First-principles data

## Mo2In intermetallic [P-3m1]
r²SCAN results
magnetic moment: 0.00 μB/atom

## K2NiF4-type Ca2GeO4 [I4/mmm]
r²SCAN results
compression modulus: 155 GPa